Calculated properties

We ran r2SCAN meta-GGA on a neutral Cu-site vacancy (V(Cu)) in tetragonal ordered Hf0.5Ti0.5NiCuGa [P-4m2] (32-atom cell) and found that its maximum displacement of a host atom from its unrelaxed position is 0.217 angstrom. When a neutral Ta-site vacancy (V(Ta)) (11-fold site) in orthorhombic TaRuB [Pmma] (36-atom cell, from the pure elements) is calculated with r²SCAN+SOC (remark: doubtful: it includes the strain energy of another functional's geometry), the E_form is 3.50 eV. We ran TM on YLu3S3O4 [Amm2] and found that its calculated electronic band gap is 2.11 eV. We ran r2SCAN meta-GGA on triclinic CoPt2Ni4 [P-1] and found that its atomic volume is 12.2 Å³ per atom. We ran r2SCAN meta-GGA on hexagonal CaMg6Y2 [P6/mmm] and found that its E_form is -0.06 eV/atom. We ran mBEEF on the (001) surface of Te [Pm-3m] (9.7 Å film) (remark: doubtful) and found that its average DOS within approximately ±0.2 eV of the Fermi level is 0.679 states/eV per atom. We ran MGGAC on tetragonal MgTiAu4 [P4/mmm] and found that its average DOS within approximately ±0.2 eV of the Fermi level is 0.693 states/eV per atom. We ran DFT (PBEsol) on the hexagonal Zr3Ti3GeSi2 (10-10) surface [P-62m] (18.2 Å film) and found that its surface formation energy is 2.55 J m-2.